DFT results

| Crystal | Symmetry | Case | Functional | Remark | Mean electron mass [electron masses] |
|---|---|---|---|---|---|
| Pb₃Te₇Zn₄ | Cm | - | BEEF-vdW | - | 0.73 |
| SeTe₂ | P6₃mc | +3% uniaxial strain along [0001], other dimensions held | TASK | - | 0.18 |
| C₁₂H₈O₂S | C2/c | at 1.5 GPa | rVV10 | - | 3.08 |
| B₂BiCaO₇Sb | R3 | - | r2SCAN | - | 0.58 |
| tetragonal YNbO4 | I41/a | - | r²SCAN-L | - | 2.36 |
| C₃H₅N₃O₈ | Cmc2₁ | at 8 GPa | vdW-DF3-opt2 | doubtful | 6.54 |
| Ca₂GeSiSr₂ | Imma | +1.5% biaxial strain in the (001) plane | MVS | - | 0.40 |
| C₅Cl₃MnO₅Sn | P2₁/c | -1% biaxial strain in the (001) plane | r²SCAN+rVV10 | - | 1.84 |
| Xe | Im-3m | +2.4% shear strain between [001] and [110] | rVV10 | - | 0.36 |
| BaNaSbZn | F-43m | on the lattice of NaBaHgSb | r2SCAN | - | 0.22 |
| C₃₀H₁₂O₄ | P-1 | - | r²SCAN+rVV10 | doubtful | 2.94 |
| BiISr₂ | R-3m | - | MN12-L | - | 0.25 |
| Ag₂MgO₄Si | I-4 | at 8 GPa | WC | - | 0.35 |
| AlBN₂ | Pca2₁ | -3% biaxial strain in the (001) plane | PBEsol | - | 0.50 |
| C₁₄H₄S₁₂ | P-1 | - | LDA | - | 2.54 |
| Fr₂LiNaTe₂ | P-4m2 | - | PBEsol | - | 0.18 |